DFT results

a-As$_{0.24}$Sb$_{0.16}$Se$_{0.6}$
functional: r2SCAN with HSE06's shift
remark: a learned potential made the glass; this method failed a lab check: Tauc gap, between like materials
calculated E$_{Tauc}$: 1.44 eV

a-Hf$_{0.56}$Zr$_{0.44}$O$_{x}$
functional: r2SCAN with HSE06's shift
remark: a learned potential made the glass
calculated E$_{Tauc}$: 5.23 eV
n at 633 nm: 2.142

amorphous silicon oxynitride (N/(N+O) = 0.77)
functional: r2SCAN with HSE06's shift
remark: a learned potential made the glass
calculated E$_{Tauc}$: 4.73 eV
n at 633 nm: 1.930

a-Hf$_{0.27}$Zr$_{0.27}$La$_{0.22}$Te$_{0.24}$O$_{1.89}$
functional: r2SCAN with HSE06's shift
remark: a learned potential made the glass
calculated E$_{Tauc}$: 4.23 eV
n at 633 nm: 2.086

amorphous silicon magnesium oxynitride (Mg/(Si+Mg) = 0.08, N/(N+O) = 0.05)
functional: r2SCAN with HSE06's shift
remark: a learned potential made the glass
calculated E$_{Tauc}$: 6.92 eV
n at 633 nm: 1.505

a-Ge$_{0.08}$Sb$_{0.25}$Te$_{0.4}$S$_{0.27}$
functional: r2SCAN with HSE06's shift
remark: a learned potential made the glass; this method failed a lab check: Tauc gap, between like materials
calculated E$_{Tauc}$: 0.939 eV

amorphous silicon aluminum oxynitride (Al/(Si+Al) = 0.08, N/(N+O) = 0.45)
functional: r2SCAN with HSE06's shift
remark: a learned potential made the glass
calculated E$_{Tauc}$: 5.07 eV
n at 633 nm: 1.745

a-Sn$_{0.79}$Zn$_{0.11}$Al$_{0.1}$O$_{1.84}$
functional: r2SCAN with HSE06's shift
remark: a learned potential made the glass
calculated E$_{Tauc}$: 2.28 eV
n at 633 nm: 2.045

a-Al$_{0.3}$Hf$_{0.26}$Y$_{0.25}$Sr$_{0.19}$O$_{1.535}$
functional: r2SCAN with HSE06's shift
remark: a learned potential made the glass
calculated E$_{Tauc}$: 5.56 eV
n at 633 nm: 1.861

a-Hf25.7Pb7.1Ti2.9O64.3
functional: r2SCAN with HSE06's shift
remark: a learned potential made the glass
calculated E$_{Tauc}$: 3.95 eV
n at 633 nm: 2.147

amorphous Al64Y19La17 oxynitride with 50% N
functional: r2SCAN with HSE06's shift
remark: a learned potential made the glass
calculated E$_{Tauc}$: 3.85 eV
n at 633 nm: 2.086

a-Ge$_{0.5}$As$_{0.19}$Se$_{0.31}$
functional: r2SCAN with HSE06's shift
remark: a learned potential made the glass; this method failed a lab check: Tauc gap, between like materials
calculated E$_{Tauc}$: 0.578 eV

amorphous Si78Mg13Al9 oxide
functional: r2SCAN with HSE06's shift
remark: a learned potential made the glass
calculated E$_{Tauc}$: 6.68 eV
n at 633 nm: 1.508

a-Al$_{0.71}$Sc$_{0.29}$O$_{1.5}$
functional: r2SCAN with HSE06's shift
remark: a learned potential made the glass
calculated E$_{Tauc}$: 5.88 eV
n at 633 nm: 1.801

a-Si$_{0.83}$B$_{0.17}$O$_{1.92}$
functional: r2SCAN with HSE06's shift
remark: a learned potential made the glass
calculated E$_{Tauc}$: 8.33 eV
n at 633 nm: 1.472

a-Al$_{0.39}$Hf$_{0.27}$Ti$_{0.26}$Ge$_{0.08}$O$_{1.805}$
functional: r2SCAN with HSE06's shift
remark: a learned potential made the glass
calculated E$_{Tauc}$: 4.37 eV
n at 633 nm: 1.997

a-In$_{0.76}$Al$_{0.17}$W$_{0.07}$O$_{1.61}$
functional: r2SCAN with HSE06's shift
remark: a learned potential made the glass
calculated E$_{Tauc}$: 2.99 eV
n at 633 nm: 2.035

amorphous Zr61Al39 oxide
functional: r2SCAN with HSE06's shift
remark: a learned potential made the glass
calculated E$_{Tauc}$: 5.27 eV
n at 633 nm: 2.027

amorphous Si69Li26Zn5 oxide
functional: r2SCAN with HSE06's shift
remark: a learned potential made the glass
calculated E$_{Tauc}$: 6.00 eV
n at 633 nm: 1.516

amorphous Hf69Ba31 oxide
functional: r2SCAN with HSE06's shift
remark: a learned potential made the glass
calculated E$_{Tauc}$: 5.42 eV
n at 633 nm: 1.962

a-Ta$_{0.78}$Hf$_{0.13}$Zr$_{0.09}$O$_{2.39}$
functional: r2SCAN with HSE06's shift
remark: a learned potential made the glass
calculated E$_{Tauc}$: 4.70 eV
n at 633 nm: 2.142

a-Hf$_{0.95}$Al$_{0.05}$O$_{1.98}$
functional: r2SCAN with HSE06's shift
remark: a learned potential made the glass
calculated E$_{Tauc}$: 5.55 eV
n at 633 nm: 2.076

amorphous Ge25As9Se66
functional: r2SCAN with HSE06's shift
remark: a learned potential made the glass; this method failed a lab check: Tauc gap, between like materials
calculated E$_{Tauc}$: 1.66 eV

a-Si$_{0.57}$Y$_{0.23}$Ge$_{0.2}$O$_{1.885}$
functional: r2SCAN with HSE06's shift
remark: a learned potential made the glass
calculated E$_{Tauc}$: 5.78 eV
n at 633 nm: 1.627

a-Sn$_{0.52}$Zn$_{0.25}$Al$_{0.13}$W$_{0.1}$O$_{1.785}$
functional: r2SCAN with HSE06's shift
remark: a learned potential made the glass
calculated E$_{Tauc}$: 3.12 eV
n at 633 nm: 2.018

a-Ga–In–Te (30 at.% Ga, 10 at.% In and 60 at.% Te)
functional: r2SCAN with HSE06's shift
remark: a learned potential made the glass; this method failed a lab check: Tauc gap, between like materials
calculated E$_{Tauc}$: 0.858 eV

a-Sb$_{0.49}$Te$_{0.29}$Se$_{0.22}$
functional: r2SCAN with HSE06's shift
remark: a learned potential made the glass; this method failed a lab check: Tauc gap, between like materials
calculated E$_{Tauc}$: 0.665 eV

amorphous silicon strontium oxynitride (Sr/(Si+Sr) = 0.16, N/(N+O) = 0.78)
functional: r2SCAN with HSE06's shift
remark: a learned potential made the glass
calculated E$_{Tauc}$: 4.52 eV
n at 633 nm: 1.917

a-Ti$_{0.81}$Hf$_{0.19}$O$_{2}$
functional: r2SCAN with HSE06's shift
remark: a learned potential made the glass
calculated E$_{Tauc}$: 4.02 eV
n at 633 nm: 2.381

a-Al$_{0.51}$Ba$_{0.39}$Hf$_{0.1}$O$_{1.355}$
functional: r2SCAN with HSE06's shift
remark: a learned potential made the glass
calculated E$_{Tauc}$: 5.27 eV
n at 633 nm: 1.753

amorphous Ta60Zr40 oxide
functional: r2SCAN with HSE06's shift
remark: a learned potential made the glass
calculated E$_{Tauc}$: 4.76 eV
n at 633 nm: 2.128

amorphous Y70Zr18Ti12 oxide
functional: r2SCAN with HSE06's shift
remark: a learned potential made the glass
calculated E$_{Tauc}$: 4.56 eV
n at 633 nm: 2.053